First-principles data

Task: estimate the r²SCAN result for IrRh₅Fe₂ [I4/mmm].
Answer: number of electrons in occupied 3d states per Fe atom 6.4, iron 3d band centre (filled states only, Fermi level at zero) -3.67 eV, number of electrons in occupied 4d states per Rh atom 8.3, rhodium 4d band centre (filled states only, Fermi level at zero) -2.93 eV, number of electrons in occupied 5d states per Ir atom 7.9 and iridium 5d band centre (filled states only, Fermi level at zero) -3.30 eV

Q: What does r²SCAN give for Hf4ZrRh5 [P4/mmm]?
A: The number of electrons in occupied 5d states per Hf atom is 2.8, the hafnium 5d band centre (filled states only, Fermi level at zero) is -3.38 eV, the number of electrons in occupied 4d states per Zr atom is 2.9, the zirconium 4d band centre (filled states only, Fermi level at zero) is -2.44 eV, the number of electrons in occupied 4d states per Rh atom is 8.3 and the rhodium 4d band centre (filled states only, Fermi level at zero) is -3.38 eV.

Q: What does r²SCAN+rVV10 give for C₁₂H₁₇NO₇ [C2]?
A: The number of electrons in occupied 2p states per C atom is 2.5, the VBM-referenced center of mass of the occupied C 2p partial DOS is -5.00 eV, the number of electrons in occupied 1s states per H atom is 0.7, the VBM-referenced center of mass of the occupied H 1s partial DOS is -4.96 eV, the number of electrons in occupied 2p states per O atom is 4.5 and the VBM-referenced center of mass of the occupied O 2p partial DOS is -3.50 eV.

Q: What does r²SCAN give for Tl₂Pd₃Se₂ [R3̄m]?
A: The number of electrons in occupied 4d states per Pd atom is 9.2, the palladium 4d band centre (filled states only, Fermi level at zero) is -2.91 eV, the number of electrons in occupied 6s states per Tl atom is 1.6, the thallium 6s band centre (filled states only, Fermi level at zero) is -5.75 eV, the number of electrons in occupied 6p states per Tl atom is 1.4 and the number of electrons in occupied 4p states per Se atom is 4.3.

Q: What does r²SCAN+U give for MoKCs₂F₆ [Fm3̄m]?
A: The number of electrons in occupied 2p states per F atom is 5.7 and the VBM-referenced center of mass of the occupied F 2p partial DOS is -4.01 eV.

Q: What does r²SCAN give for Ir2AuGa2 [P4/mbm]?
A: The number of electrons in occupied 4p states per Ga atom is 2.2 and the gallium 4p band centre (filled states only, Fermi level at zero) is -4.32 eV.

Q: What does r²SCAN give for half-Heusler BiNiSc?
A: The number of electrons in occupied 6p states per Bi atom is 3.9 and the VBM-referenced center of mass of the occupied Bi 6p partial DOS is -3.57 eV.

Q: What does r²SCAN give for Al₆AuLa₂Ge₄ [R3̄m]?
A: The number of electrons in occupied 3p states per Al atom is 2.0, the aluminum 3p band centre (filled states only, Fermi level at zero) is -4.54 eV, the number of electrons in occupied 4s states per Ge atom is 1.3, the germanium 4s band centre (filled states only, Fermi level at zero) is -9.22 eV, the number of electrons in occupied 4p states per Ge atom is 3.1 and the germanium 4p band centre (filled states only, Fermi level at zero) is -3.28 eV.